Relaxed structures from a DFT study of P on Si's site next to Ti on Si's site in Si3N4 (P63/m)

They can include metastable forms and reference structures, such as a clean host or a free molecule. Learned potentials proposed many of the starting structures, and made any amorphous part.

A periodic cell (N96PSi70Ti, charge +1), relaxed in HSE06:
168
Lattice="0 -13.1593 0 11.3963 -6.5797 0 -3.7988 6.5797 11.6104" pbc="T T T"
N 8.619 -15.336 0.73
Si 5.385 -14.681 0.725
Si 10.021 -14.315 0.735
N 5.211 -12.956 0.724
N 1.373 -11.187 0.724
N 8.961 -11.15 0.737
Si -0.212 -10.49 0.726
Si 7.364 -10.491 0.727
N 0.002 -8.777 0.726
N 4.871 -8.713 0.705
N 7.53 -8.72 0.707
Si 1.587 -8.095 0.719
Si 9.191 -8.074 0.721
P 6.208 -7.722 0.657
N 1.401 -6.375 0.721
N 9 -6.365 0.722
N 5.153 -4.563 0.69
Si 3.558 -3.884 0.712
N 1.019 -2.166 0.719
N 3.789 -2.179 0.725
Si 2.416 -1.138 0.722
N 6.197 -6.736 1.935
N 3.806 -10.959 2.149
Si 6.005 -5 2.116
N 10.38 -17.578 2.18
Si 7.814 -15.815 2.183
N 6.22 -15.135 2.178
N 2.398 -13.358 2.177
N 9.999 -13.364 2.176
Si 5.176 -12.012 2.175
Si 2.209 -11.637 2.172
Si 9.811 -11.645 2.178
N 6.575 -10.983 2.179
Si 4.007 -9.253 2.179
N 2.44 -8.537 2.162
N 10.028 -8.539 2.161
Si 1.377 -5.431 2.174
Si 8.971 -5.419 2.174
N 0 -4.385 2.171
N 2.779 -4.409 2.169
N 7.599 -4.372 2.173
Si 0.219 -2.674 2.167
N 8.621 -15.316 3.63
Si 5.388 -14.679 3.629
Si 10.031 -14.308 3.632
N 5.203 -12.955 3.626
N 1.381 -11.183 3.623
N 8.981 -11.247 3.634
Si -0.207 -10.489 3.627
Si 7.409 -10.544 3.636
N 7.685 -8.853 3.62
N 0.008 -8.776 3.621
N 4.776 -8.77 3.636
Si 1.598 -8.102 3.627
Si 9.228 -8.109 3.631
Ti 6.273 -7.654 3.631
N 1.415 -6.379 3.625
N 8.929 -6.389 3.623
N 5.176 -4.67 3.611
Si 3.59 -3.925 3.622
N 1.021 -2.175 3.618
N 3.805 -2.208 3.626
Si 2.427 -1.159 3.621
Si 5.177 -12.011 5.084
Si 2.209 -11.643 5.075
N 3.8 -10.972 5.087
N 6.584 -10.998 5.084
Si 3.998 -9.259 5.104
N 2.422 -8.55 5.086
N -1.385 -6.793 5.089
Si 1.385 -5.434 5.08
Si 8.963 -5.423 5.083
Si -1.576 -5.076 5.088
Si 6.013 -5.008 5.117
N 0.009 -4.39 5.079
N 2.789 -4.414 5.079
N 7.605 -4.359 5.076
Si 0.226 -2.678 5.075
Si 7.817 -2.649 5.082
N -1.348 -1.953 5.085
N 6.222 -1.969 5.078
N 2.392 -0.206 5.069
N -1.018 2.157 5.07
N 6.218 -6.709 5.231
N 8.617 -15.323 6.536
N 5.205 -12.957 6.533
N 1.371 -11.197 6.525
N 8.975 -11.192 6.529
Si -0.215 -10.496 6.526
Si 7.39 -10.491 6.534
N 0 -8.783 6.533
N 4.819 -8.753 6.548
N 7.6 -8.774 6.54
Si 1.587 -8.103 6.537
Si 9.191 -8.095 6.531
Si -1.37 -7.736 6.539
N 1.409 -6.38 6.534
N 9.001 -6.373 6.53
Si 3.576 -3.895 6.536
N 1.027 -2.178 6.526
N 3.794 -2.184 6.531
Si 5.387 -1.52 6.532
Si 2.42 -1.148 6.519
Si 6.222 -7.73 6.6
N 5.169 -4.563 6.555
Si 5.177 -12.006 7.981
N 3.797 -10.967 7.989
N 6.58 -10.988 7.985
Si 4.009 -9.252 7.997
N 2.423 -8.554 7.989
N -1.401 -6.783 7.986
N 6.18 -6.777 8.035
Si 1.376 -5.43 7.982
Si -1.591 -5.062 7.983
Si 6.003 -5.053 7.998
N -0.002 -4.388 7.983
N 2.772 -4.403 7.985
N 7.594 -4.383 7.984
Si 0.207 -2.677 7.966
Si 7.809 -2.669 7.983
N -1.37 -1.965 7.981
N 6.224 -1.966 7.983
N 2.393 -0.202 7.975
Si -2.426 1.154 7.982
Si 2.208 1.522 7.973
N -1.024 2.171 7.977
Si 7.386 -10.482 9.434
N -0.002 -8.776 9.436
N 4.819 -8.761 9.45
N 7.597 -8.768 9.448
Si 1.588 -8.101 9.437
Si -1.379 -7.73 9.435
N 1.408 -6.375 9.437
N -2.424 -4.602 9.433
N 5.165 -4.604 9.447
Si 3.583 -3.912 9.432
N 1.02 -2.174 9.416
N 3.799 -2.196 9.437
Si -2.208 -1.515 9.431
Si 5.39 -1.518 9.428
Si 2.422 -1.175 9.393
N -2.396 0.206 9.433
N 5.195 0.203 9.434
N 1.36 1.946 9.427
Si -0.223 2.671 9.427
N -2.787 4.415 9.436
Si 6.213 -7.729 9.469
Si 5.182 -12.002 10.878
N 3.79 -10.978 10.888
N 6.579 -10.986 10.885
Si 4.006 -9.255 10.893
N 2.423 -8.555 10.888
N -1.404 -6.773 10.882
N 6.18 -6.774 10.91
Si 1.375 -5.43 10.885
Si -1.592 -5.052 10.883
Si 5.998 -5.05 10.895
N 0.004 -4.375 10.893
N 2.769 -4.393 10.887
N 7.587 -4.381 10.888
Si 0.213 -2.67 10.855
Si 7.804 -2.669 10.883
N -1.358 -1.958 10.885
N 6.207 -1.971 10.888
N 2.372 -0.24 10.888
Si -2.433 1.155 10.882
Si 2.196 1.539 10.875
N -1.036 2.18 10.877

A periodic cell (N96PSi70Ti, net moment 1 μB), relaxed in HSE06:
168
Lattice="0 -13.1593 0 11.3963 -6.5797 0 -3.7988 6.5797 11.6104" pbc="T T T"
P 6.203 -7.718 0.645
N 8.616 -15.339 0.733
Si 5.387 -14.678 0.729
Si 10.019 -14.32 0.739
N 5.207 -12.954 0.725
N 1.37 -11.19 0.722
N 8.964 -11.149 0.741
Si -0.215 -10.495 0.727
Si 7.365 -10.485 0.732
N -0.002 -8.782 0.722
N 4.87 -8.719 0.699
N 7.533 -8.721 0.689
Si 1.585 -8.101 0.719
Si 9.192 -8.075 0.722
N 1.404 -6.378 0.72
N 9.01 -6.365 0.72
N 5.157 -4.551 0.692
Si 3.565 -3.883 0.715
N 1.031 -2.175 0.712
N 3.791 -2.175 0.727
Si 2.418 -1.137 0.721
N 6.216 -6.716 1.869
N 3.805 -10.954 2.141
N 10.06 -8.521 2.149
Si 6.009 -5.031 2.124
N 10.377 -17.582 2.181
Si 7.812 -15.817 2.188
N 6.224 -15.123 2.18
N 2.393 -13.356 2.175
N 10.009 -13.37 2.176
Si 5.175 -12.002 2.175
Si 9.814 -11.651 2.182
Si 2.215 -11.63 2.171
N 6.582 -10.991 2.178
Si 4.018 -9.235 2.205
N 2.427 -8.547 2.155
Si 1.383 -5.433 2.175
Si 8.962 -5.424 2.177
N 0.005 -4.389 2.17
N 2.78 -4.406 2.17
N 7.599 -4.369 2.178
Si 0.23 -2.678 2.162
N 8.622 -15.309 3.63
Si 5.388 -14.671 3.629
Si 10.035 -14.31 3.634
N 5.197 -12.949 3.626
N 8.982 -11.281 3.635
N 1.38 -11.184 3.622
Si -0.209 -10.492 3.628
Si 7.421 -10.528 3.634
N 7.756 -8.884 3.605
N 0.009 -8.779 3.623
N 4.75 -8.755 3.637
Si 1.606 -8.108 3.628
Si 9.244 -8.123 3.627
Ti 6.348 -7.588 3.646
N 1.421 -6.382 3.627
N 8.921 -6.396 3.624
N 5.174 -4.661 3.614
Si 3.596 -3.923 3.624
N 1.032 -2.184 3.617
N 3.806 -2.203 3.626
Si 2.428 -1.156 3.619
Si 5.178 -12.002 5.082
Si 2.213 -11.637 5.075
N 3.798 -10.971 5.096
N 6.589 -11.001 5.082
Si 4.013 -9.247 5.08
N 2.414 -8.561 5.093
N -1.375 -6.799 5.094
Si 1.391 -5.436 5.081
Si 8.949 -5.425 5.082
Si -1.575 -5.082 5.086
Si 6.012 -5.019 5.124
N 0.012 -4.394 5.079
N 2.79 -4.41 5.083
N 7.604 -4.348 5.076
Si 0.234 -2.682 5.076
Si 7.816 -2.646 5.081
N 6.225 -1.957 5.078
N -1.323 -1.94 5.091
N 2.384 -0.204 5.066
N -1.022 2.154 5.069
N 6.216 -6.672 5.315
N 8.616 -15.32 6.537
N 5.204 -12.954 6.533
N 1.367 -11.199 6.526
N 8.976 -11.193 6.528
Si -0.218 -10.5 6.525
Si 7.389 -10.484 6.529
N -0.001 -8.788 6.541
Si 1.588 -8.11 6.538
Si 9.191 -8.093 6.526
Si -1.369 -7.74 6.542
N 1.411 -6.383 6.536
N 9.011 -6.37 6.533
Si 3.579 -3.886 6.539
N 1.035 -2.187 6.529
N 3.791 -2.175 6.527
Si 5.387 -1.517 6.53
Si 2.417 -1.145 6.514
N 4.818 -8.762 6.555
N 7.6 -8.77 6.551
Si 6.213 -7.722 6.614
N 5.173 -4.527 6.568
Si 5.177 -12.005 7.98
N 3.794 -10.97 7.995
N 6.581 -10.989 7.983
Si 4.01 -9.256 7.994
N 2.422 -8.557 7.994
N -1.402 -6.784 7.988
Si 1.377 -5.431 7.982
Si -1.593 -5.062 7.981
Si 5.999 -5.054 7.998
N -0.003 -4.392 7.981
N 2.772 -4.403 7.987
N 7.594 -4.385 7.987
Si 0.206 -2.681 7.965
Si 7.807 -2.671 7.981
N -1.37 -1.966 7.98
N 6.227 -1.96 7.982
N 2.386 -0.202 7.968
Si -2.426 1.152 7.982
Si 2.205 1.522 7.974
N -1.025 2.173 7.98
N 6.17 -6.777 8.061
Si 7.384 -10.482 9.433
N -0.002 -8.775 9.44
Si 1.589 -8.101 9.439
Si -1.38 -7.731 9.436
N 1.408 -6.376 9.438
N -2.426 -4.603 9.431
Si 3.585 -3.912 9.434
N 1.018 -2.182 9.414
N 3.799 -2.197 9.426
Si -2.209 -1.517 9.43
Si 5.389 -1.518 9.427
Si 2.418 -1.178 9.383
N -2.393 0.205 9.434
N 5.196 0.203 9.433
N 1.36 1.948 9.428
Si -0.221 2.671 9.429
N -2.786 4.413 9.434
N 4.816 -8.769 9.455
N 7.595 -8.768 9.453
Si 6.208 -7.732 9.48
N 5.166 -4.601 9.453
Si 5.18 -12.005 10.879
N 3.787 -10.983 10.89
N 6.577 -10.988 10.883
Si 4.003 -9.262 10.897
N 2.424 -8.551 10.89
N -1.407 -6.773 10.88
N 6.177 -6.775 10.92
Si 1.376 -5.429 10.887
Si -1.593 -5.052 10.882
Si 5.998 -5.05 10.9
N 0.003 -4.377 10.887
N 2.771 -4.396 10.889
N 7.589 -4.383 10.888
Si 0.214 -2.671 10.86
Si 7.806 -2.671 10.882
N -1.361 -1.962 10.882
N 6.211 -1.97 10.885
N 2.366 -0.246 10.861
Si -2.429 1.153 10.883
Si 2.192 1.53 10.881
N -1.034 2.18 10.879

A periodic cell (N96PSi70Ti, charge -2, net moment 1 μB), relaxed in HSE06:
168
Lattice="0 -13.1593 0 11.3963 -6.5797 0 -3.7988 6.5797 11.6104" pbc="T T T"
N 8.616 -15.328 0.717
Si 5.4 -14.671 0.727
Si 10.019 -14.308 0.717
N 5.189 -12.957 0.718
N 1.367 -11.193 0.719
N 8.985 -11.177 0.726
Si -0.214 -10.479 0.712
Si 7.393 -10.483 0.748
N -0.002 -8.768 0.714
N 4.83 -8.755 0.742
N 7.629 -8.771 0.735
Si 1.588 -8.099 0.727
N 1.404 -6.376 0.72
N 8.984 -6.351 0.734
N 5.172 -4.616 0.726
Si 3.591 -3.914 0.724
N 1.106 -2.234 0.674
N 3.822 -2.2 0.728
Si 2.45 -1.156 0.707
Si 9.216 -8.073 0.78
Si 6.241 -7.737 0.76
N 10.209 -8.402 2.136
Si 0.298 -2.717 2.128
N 10.36 -17.524 2.155
Si 7.809 -15.817 2.172
N 6.242 -15.099 2.174
N 2.405 -13.366 2.159
N 9.989 -13.364 2.167
Si 5.177 -12.002 2.174
Si 2.207 -11.639 2.172
Si 9.798 -11.637 2.184
N 3.794 -10.963 2.169
N 6.593 -11.033 2.172
Si 4.001 -9.24 2.191
N 2.404 -8.557 2.174
N 6.186 -6.787 2.196
Si 1.385 -5.439 2.173
Si 8.947 -5.378 2.166
Si 5.993 -5.081 2.186
N 0.003 -4.406 2.156
N 2.795 -4.432 2.171
N 7.57 -4.363 2.171
P -0.941 -0.732 3.507
N 8.609 -15.317 3.624
Si 5.407 -14.669 3.628
Si 10.008 -14.299 3.625
N 5.157 -12.964 3.617
N 1.375 -11.167 3.617
N 8.966 -11.222 3.622
Si -0.219 -10.48 3.615
Si 7.386 -10.445 3.642
N -0.017 -8.762 3.617
N 4.734 -8.706 3.64
Si 1.574 -8.108 3.625
N 1.411 -6.382 3.627
N 9.028 -6.325 3.605
N 5.164 -4.607 3.629
Si 3.584 -3.907 3.627
N 1.204 -2.335 3.563
N 3.84 -2.2 3.627
Si 2.465 -1.164 3.604
N 7.516 -8.827 3.687
Si 6.261 -7.793 3.655
N -1.076 -1.799 4.768
N 7.574 -4.368 5.044
Si 0.322 -2.702 5.034
Si 5.152 -12.026 5.077
Si 2.189 -11.652 5.071
N 6.589 -11.113 5.077
N 3.777 -10.976 5.081
Si 3.963 -9.249 5.07
N 2.367 -8.578 5.082
N -1.413 -6.775 5.083
N 6.149 -6.783 5.091
Si 1.386 -5.442 5.083
Si 8.961 -5.394 5.085
Si 5.997 -5.078 5.078
Si -1.592 -5.041 5.062
N 0.013 -4.401 5.08
N 2.791 -4.425 5.085
Si 7.803 -2.666 5.072
N 6.236 -1.939 5.085
N 2.375 -0.223 5.066
N -1.027 2.216 5.069
Ti 9.199 -8.265 6.348
N 8.609 -15.33 6.525
N 5.145 -12.972 6.539
N 1.352 -11.207 6.529
N 8.992 -11.1 6.516
Si -0.229 -10.487 6.532
Si 7.317 -10.537 6.525
N -0.02 -8.769 6.546
N 4.702 -8.716 6.529
Si 1.571 -8.111 6.538
Si -1.391 -7.725 6.528
Si 6.15 -7.75 6.526
N 1.421 -6.388 6.535
N 9.012 -6.288 6.512
N 5.179 -4.597 6.535
Si 3.592 -3.915 6.536
N 1.075 -2.231 6.542
N 3.806 -2.204 6.53
Si 5.386 -1.522 6.538
Si 2.427 -1.165 6.532
N 7.382 -8.875 6.595
Si 5.147 -12.032 7.993
N 6.579 -11.08 8.003
N 3.78 -10.975 7.99
Si 3.977 -9.257 7.982
N 2.389 -8.569 7.999
N -1.426 -6.763 7.969
N 6.151 -6.783 7.984
Si 1.392 -5.437 7.984
Si 6.009 -5.063 7.984
Si -1.58 -5.023 7.972
N 0.024 -4.404 7.982
N 2.798 -4.427 7.99
N 7.591 -4.38 7.995
Si 0.227 -2.681 8.001
Si 7.804 -2.676 7.976
N 6.228 -1.955 7.989
N 2.385 -0.215 7.988
Si -2.418 1.147 7.96
Si 2.192 1.507 7.982
N -1.024 2.194 7.995
N -1.315 -2.017 8.098
Si 7.382 -10.494 9.423
N -0.013 -8.764 9.447
N 4.812 -8.761 9.424
Si 1.577 -8.099 9.445
Si -1.389 -7.717 9.421
Si 6.222 -7.738 9.421
N 1.414 -6.377 9.44
N -2.425 -4.612 9.431
N 5.178 -4.601 9.439
Si 3.592 -3.911 9.443
N 3.813 -2.201 9.436
Si -2.191 -1.527 9.439
Si 2.436 -1.162 9.449
N -2.401 0.205 9.431
N 1.366 1.963 9.439
Si -0.217 2.676 9.437
N -2.782 4.417 9.417
N 7.597 -8.78 9.454
N 1.068 -2.205 9.458
Si 5.397 -1.526 9.454
N 5.171 0.189 9.45
Si 5.17 -12.008 10.888
N 3.794 -10.964 10.883
N 6.576 -10.993 10.878
Si 4.012 -9.253 10.878
N 2.429 -8.547 10.886
N -1.402 -6.776 10.875
N 6.182 -6.782 10.877
Si 1.382 -5.419 10.888
Si -1.587 -5.051 10.879
Si 6.012 -5.056 10.885
N 0.003 -4.381 10.886
N 2.792 -4.412 10.896
N 7.601 -4.384 10.878
Si 0.222 -2.662 10.896
Si 7.82 -2.671 10.871
N -1.363 -1.961 10.913
N 6.244 -1.949 10.905
N 2.399 -0.211 10.899
Si -2.42 1.149 10.874
Si 2.208 1.509 10.89
N -1.013 2.164 10.885

A periodic cell (N96PSi70Ti, charge +1), relaxed in DD-r2SCAN (24.8% exact exchange):
168
Lattice="0 -13.1054 0 11.3496 -6.5527 0 -3.7832 6.5527 11.5686" pbc="T T T"
N 8.58 -15.275 0.727
Si 5.361 -14.619 0.722
Si 9.977 -14.259 0.732
N 5.188 -12.901 0.721
N 1.369 -11.143 0.721
N 8.925 -11.106 0.734
Si -0.21 -10.449 0.723
Si 7.336 -10.45 0.725
N 0.001 -8.742 0.723
N 4.849 -8.68 0.701
N 7.498 -8.685 0.704
Si 1.579 -8.06 0.716
Si 9.152 -8.038 0.717
P 6.18 -7.693 0.654
N 1.394 -6.347 0.718
N 8.961 -6.337 0.719
N 5.133 -4.546 0.687
Si 3.545 -3.869 0.709
N 1.011 -2.159 0.715
N 3.773 -2.171 0.722
Si 2.403 -1.137 0.719
N 6.172 -6.71 1.925
N 3.789 -10.915 2.141
Si 5.98 -4.983 2.107
N 10.338 -17.506 2.172
Si 7.779 -15.749 2.175
N 6.192 -15.071 2.169
N 2.387 -13.306 2.168
N 9.957 -13.313 2.167
Si 5.155 -11.961 2.166
Si 2.2 -11.592 2.164
Si 9.771 -11.601 2.17
N 6.549 -10.938 2.171
Si 3.987 -9.215 2.171
N 2.427 -8.502 2.154
N 9.984 -8.502 2.152
Si 1.372 -5.407 2.166
Si 8.934 -5.396 2.166
N -0.001 -4.368 2.163
N 2.769 -4.39 2.16
N 7.566 -4.354 2.164
Si 0.215 -2.664 2.158
N 8.583 -15.255 3.616
Si 5.364 -14.616 3.615
Si 9.987 -14.252 3.618
N 5.18 -12.9 3.613
N 8.945 -11.202 3.62
N 1.377 -11.139 3.61
Si 7.38 -10.503 3.622
Si -0.205 -10.447 3.613
N 7.655 -8.819 3.607
N 0.007 -8.741 3.607
N 4.753 -8.737 3.622
Si 1.59 -8.067 3.614
Si 9.188 -8.073 3.617
Ti 6.247 -7.625 3.618
N 1.408 -6.351 3.612
N 8.889 -6.362 3.609
N 5.157 -4.653 3.597
Si 3.577 -3.91 3.609
N 1.015 -2.168 3.605
N 3.789 -2.2 3.612
Si 2.414 -1.157 3.608
Si 5.156 -11.96 5.065
Si 2.199 -11.599 5.056
N 6.558 -10.953 5.065
N 3.783 -10.928 5.068
Si 3.978 -9.221 5.085
N 2.409 -8.515 5.067
N -1.38 -6.768 5.07
Si 1.38 -5.41 5.062
Si 8.926 -5.399 5.064
Si -1.57 -5.058 5.069
Si 5.988 -4.99 5.098
N 0.008 -4.372 5.06
N 2.778 -4.395 5.06
N 7.572 -4.341 5.057
Si 0.221 -2.667 5.056
Si 7.782 -2.638 5.063
N 6.194 -1.96 5.059
N -1.345 -1.944 5.066
N 2.381 -0.208 5.05
N -1.013 2.149 5.051
N 6.192 -6.682 5.215
N 8.579 -15.262 6.512
N 5.182 -12.902 6.509
N 1.366 -11.153 6.501
N 8.94 -11.148 6.505
Si -0.212 -10.454 6.502
Si 7.361 -10.449 6.51
N -0.001 -8.748 6.509
N 4.797 -8.72 6.524
N 7.568 -8.738 6.516
Si 1.579 -8.068 6.513
Si 9.151 -8.059 6.507
Si -1.368 -7.707 6.514
N 1.402 -6.352 6.51
N 8.963 -6.345 6.506
N 5.149 -4.545 6.531
Si 3.563 -3.879 6.512
N 1.02 -2.171 6.502
N 3.777 -2.176 6.507
Si 5.363 -1.512 6.508
Si 2.407 -1.146 6.495
Si 6.193 -7.701 6.576
Si 0.203 -2.666 7.937
N 2.382 -0.204 7.946
Si 2.198 1.512 7.944
N -1.019 2.163 7.947
Si 5.156 -11.955 7.952
N 3.78 -10.922 7.959
N 6.554 -10.942 7.955
Si 3.989 -9.215 7.967
N 2.41 -8.518 7.96
N -1.396 -6.759 7.957
N 6.153 -6.752 8.006
Si 1.371 -5.406 7.953
Si -1.585 -5.044 7.954
Si 5.978 -5.035 7.969
N -0.003 -4.37 7.954
N 2.762 -4.384 7.956
N 7.562 -4.366 7.955
Si 7.773 -2.658 7.953
N -1.368 -1.956 7.952
N 6.195 -1.957 7.954
Si -2.415 1.15 7.953
Si 7.357 -10.44 9.399
N -0.003 -8.741 9.402
N 4.796 -8.727 9.415
N 7.565 -8.733 9.413
Si 1.579 -8.065 9.402
Si -1.377 -7.701 9.401
Si 6.185 -7.7 9.434
N 1.401 -6.347 9.402
N -2.413 -4.585 9.398
N 5.145 -4.586 9.412
Si 3.57 -3.897 9.397
N 1.012 -2.167 9.382
N 3.782 -2.188 9.402
Si -2.201 -1.507 9.397
Si 5.365 -1.509 9.393
Si 2.409 -1.173 9.358
N -2.388 0.207 9.399
N 5.172 0.204 9.4
N 1.356 1.936 9.393
Si -0.22 2.659 9.393
N -2.779 4.395 9.401
Si 5.161 -11.951 10.838
N 3.773 -10.933 10.848
N 6.552 -10.94 10.845
N 2.409 -8.519 10.848
N -1.399 -6.749 10.842
Si 1.37 -5.406 10.845
Si -1.586 -5.035 10.843
N 2.759 -4.374 10.848
N 7.555 -4.363 10.849
Si 0.208 -2.659 10.815
Si 7.769 -2.658 10.843
N 6.179 -1.962 10.849
N -1.356 -1.949 10.845
N 2.362 -0.242 10.848
Si -2.422 1.152 10.842
Si 2.187 1.529 10.835
N -1.03 2.172 10.837
Si 3.986 -9.217 10.854
N 6.154 -6.749 10.87
Si 5.974 -5.032 10.855
N 0.003 -4.357 10.853

A periodic cell (N96PSi70Ti, net moment 1 μB), relaxed in DD-r2SCAN (24.8% exact exchange):
168
Lattice="0 -13.1054 0 11.3496 -6.5527 0 -3.7832 6.5527 11.5686" pbc="T T T"
P 6.175 -7.687 0.642
N 8.577 -15.276 0.729
Si 5.362 -14.614 0.725
Si 9.975 -14.264 0.735
N 5.183 -12.898 0.721
N 1.365 -11.146 0.718
N 8.928 -11.104 0.738
Si -0.214 -10.453 0.723
Si 7.336 -10.442 0.729
N -0.004 -8.747 0.718
N 4.847 -8.684 0.695
N 7.501 -8.684 0.685
Si 1.575 -8.065 0.715
Si 9.153 -8.038 0.718
N 1.396 -6.349 0.716
N 8.97 -6.336 0.716
N 5.136 -4.532 0.686
Si 3.551 -3.867 0.71
N 1.024 -2.167 0.707
N 3.774 -2.166 0.723
Si 2.405 -1.135 0.717
N 6.189 -6.688 1.858
N 3.787 -10.909 2.132
N 2.413 -8.511 2.146
N 10.017 -8.483 2.14
Si 5.983 -5.009 2.111
N 10.334 -17.509 2.172
Si 7.776 -15.751 2.178
N 6.195 -15.06 2.171
N 2.382 -13.304 2.166
N 9.967 -13.318 2.167
Si 5.153 -11.95 2.166
Si 2.205 -11.585 2.162
Si 9.773 -11.606 2.173
N 6.555 -10.946 2.168
Si 3.996 -9.197 2.195
Si 1.378 -5.409 2.166
Si 8.924 -5.399 2.168
N 0.003 -4.371 2.161
N 2.77 -4.387 2.16
N 7.566 -4.349 2.169
Si 0.226 -2.667 2.153
N 8.583 -15.247 3.616
Si 5.364 -14.608 3.615
Si 9.991 -14.253 3.62
N 5.174 -12.894 3.612
N 8.946 -11.237 3.621
N 1.375 -11.14 3.608
Si 7.392 -10.486 3.618
Si -0.207 -10.449 3.613
N 7.728 -8.851 3.588
N 0.007 -8.744 3.609
N 4.723 -8.723 3.622
Si 1.597 -8.073 3.614
Si 9.205 -8.087 3.612
Ti 6.321 -7.558 3.634
N 1.414 -6.353 3.612
N 8.881 -6.368 3.61
N 5.156 -4.644 3.599
Si 3.584 -3.909 3.61
N 1.025 -2.177 3.603
N 3.789 -2.195 3.611
Si 2.415 -1.154 3.605
N 2.372 -0.206 5.046
N -1.017 2.147 5.05
Si 5.157 -11.95 5.063
Si 2.203 -11.592 5.055
N 6.563 -10.955 5.062
N 3.781 -10.927 5.077
Si 3.992 -9.209 5.061
N 2.4 -8.525 5.074
N -1.371 -6.773 5.075
Si 1.386 -5.412 5.062
Si 8.912 -5.4 5.062
Si -1.569 -5.064 5.067
Si 5.986 -4.998 5.107
N 0.011 -4.376 5.06
N 2.78 -4.391 5.063
N 7.571 -4.329 5.057
Si 0.229 -2.671 5.056
Si 7.78 -2.634 5.061
N -1.321 -1.93 5.071
N 6.196 -1.947 5.058
N 6.187 -6.642 5.3
N 8.577 -15.258 6.512
N 5.181 -12.898 6.508
N 1.362 -11.154 6.501
N 8.939 -11.148 6.503
Si -0.216 -10.457 6.5
Si 7.359 -10.441 6.503
N -0.003 -8.751 6.517
N 4.795 -8.727 6.53
N 7.567 -8.733 6.525
Si 1.578 -8.074 6.513
Si 9.151 -8.057 6.501
Si -1.367 -7.71 6.517
N 1.403 -6.354 6.511
N 8.972 -6.341 6.508
N 5.152 -4.507 6.545
Si 3.565 -3.87 6.515
N 1.027 -2.179 6.504
N 3.774 -2.166 6.503
Si 5.362 -1.507 6.506
Si 2.403 -1.142 6.489
Si 6.183 -7.692 6.589
Si 5.156 -11.953 7.95
Si 0.201 -2.669 7.935
N 2.374 -0.204 7.938
Si 2.195 1.513 7.944
N -1.021 2.165 7.949
N 3.777 -10.925 7.965
N 6.554 -10.942 7.953
Si 3.988 -9.217 7.964
N 2.408 -8.52 7.964
N -1.398 -6.758 7.958
N 6.143 -6.751 8.032
Si 1.371 -5.406 7.952
Si -1.588 -5.044 7.95
Si 5.974 -5.035 7.969
N -0.004 -4.373 7.951
N 2.761 -4.383 7.958
N 7.561 -4.366 7.958
Si 7.77 -2.659 7.951
N -1.368 -1.956 7.95
N 6.197 -1.95 7.952
Si -2.416 1.15 7.952
Si 2.404 -1.175 9.348
Si 7.354 -10.439 9.397
N -0.004 -8.739 9.405
N 4.793 -8.734 9.42
N 7.562 -8.732 9.417
Si 1.579 -8.065 9.404
Si -1.378 -7.701 9.401
Si 6.179 -7.702 9.445
N 1.4 -6.347 9.402
N -2.416 -4.585 9.396
N 5.145 -4.582 9.419
Si 3.571 -3.896 9.399
N 1.01 -2.174 9.379
N 3.781 -2.187 9.391
Si -2.203 -1.508 9.394
Si 5.364 -1.509 9.392
N -2.385 0.207 9.399
N 5.173 0.205 9.398
N 1.355 1.939 9.392
Si -0.22 2.66 9.393
N -2.778 4.394 9.398
Si 5.158 -11.953 10.838
N 3.77 -10.937 10.85
N 6.549 -10.941 10.842
N 2.41 -8.514 10.85
N -1.403 -6.747 10.84
Si 1.37 -5.404 10.846
Si -1.587 -5.033 10.841
N 0.001 -4.359 10.846
N 2.76 -4.376 10.849
N 7.556 -4.365 10.848
Si 0.209 -2.659 10.82
Si 7.77 -2.659 10.841
N -1.36 -1.952 10.841
N 6.182 -1.961 10.845
N 2.354 -0.246 10.82
Si -2.42 1.151 10.842
Si 2.183 1.521 10.839
N -1.029 2.173 10.838
Si 3.982 -9.223 10.857
N 6.15 -6.75 10.879
Si 5.973 -5.032 10.86
